First-principles data

When AlMn3V2 (P4/mmm, no. 123) is calculated with PBEsol+SOC (remark: doubtful), the net magnetization is 0.43 μB/atom.